DFT results

## (101) surface of α-cristobalite SiO2 bearing 2.4 trimethylsiloxy and 2.4 OH groups per square nanometer, surface Si atom (bonded to 4 O; 4.3 Å below the surface's top heavy atom; one of 4 alike)
HSE06 ΔSCF on r²SCAN+rVV10 geometries results
remark: its lab check passed, but had no case like this; one of several forms of this termination
Si 2p3/2 BE (vs. E_vac, one-point calibration to experiment): 107.74 eV
Si 2p3/2 binding energy shift relative to the substrate peak: -0.12 eV

## p(2×2) asymmetric-dimer reconstruction of clean Si(100), surface Si atom (bonded to 3 Si, and to N of the adsorbate; 1.5 Å below the adsorbate-free surface's top heavy atom) beside reacted NF3 (split into N (on Si) and 3 × F (on Si)), θ = 0.85 nm⁻²
PBEsol ΔSCF on r²SCAN+rVV10 geometries results
remark: other products may be lower
Si 2p3/2 BE (vs. E_vac of the adsorbate-free surface, one-point calibration to experiment): 105.03 eV
Si 2p3/2 binding energy shift relative to the substrate peak: 0.68 eV

## bare (010) surface of NiSi (space group Pnma, b < a and b < c), Si atom (bonded to 3 H, and to 2 Ni of the surface; one of 2 alike) of intact adsorbed Si2H6, θ = 0.89 nm⁻²
r²SCAN ΔSCF on r²SCAN+rVV10 geometries results
remark: its lab check passed, but had no case like this; the thin slab distorts; the surface is metastable, as it has a lower form; at best metastable, as a reacted form is lower
Si 2p3/2 binding energy (referenced to the Fermi level, calibrated to one measured line): 99.86 eV
Si 2p3/2 binding energy shift relative to the substrate peak: 0.29 eV
initial-state component of the Si 2p3/2 binding energy shift with respect to the substrate line: -0.36 eV
final-state relaxation term in BE(Si 2p3/2) − BE(substrate Si 2p3/2): 0.65 eV

## β-Si3N4(0001) with 6.0 NH2 and 6.0 NH per nm², Si atom (in ClH3NSi; bonded to H, N and Cl, and to N of the surface) of the adsorbed product of the step N-SiHCl2* + NH3 → N-SiHCl(NH2)* + HCl (earlier: SiHCl3 binds at N-H and loses Cl as HCl), coverage 0.67 per nm²
PBEsol ΔSCF on r²SCAN+rVV10 geometries results
remark: its lab check passed, but had no case like this; the product may have lower forms
Si 2p3/2 BE (vs. E_vac of the adsorbate-free surface, one-point calibration to experiment): 105.96 eV
Si 2p3/2 binding energy shift relative to the substrate peak: 1.41 eV